First-principles data

formula; symmetry; theory; remark; magnetic moment [μB/atom]
Co3Fe9O16; P2; r²SCAN+U; -; 0.46
Rb2CoCl6; Fm-3m; r²SCAN+U+rVV10; the magnetic order is undecided; 0.11
MgCO3; P213; r2SCAN meta-GGA; -; 0.00
CoHf4Ni; I422; r2SCAN meta-GGA; -; 0.18
B12Nb5Pd2; Immm; r2SCAN meta-GGA; -; 0.00
BiPdSn2Sr; I4mm; r2SCAN meta-GGA; -; 0.00
Li11N4; Pm; r2SCAN meta-GGA; the magnetic order is undecided; 0.06
Fe3Si2Y; P6/mmm; r2SCAN meta-GGA; -; 0.00
CZSiS; Pmn2_1; r²SCAN+rVV10; -; 0.00
CsCrBr2Cl; P3121; r2SCAN meta-GGA; -; 0.80
CFe3Nb2Ti; I4_1/amd; r2SCAN meta-GGA; -; 0.77
BaN4P2; P6_322; GGA-PBE; -; 0.00
Ba4Ni3O9; P-6m2; r²SCAN+U; -; 0.00
BeSi2Tb; Cmcm; GGA-PBE; 4f moments left out; 0.00
sodium monosulfide; Amm2; r2SCAN meta-GGA; -; 0.00
NaCl-type cadmium monosulfide; -; r2SCAN meta-GGA; -; 0.00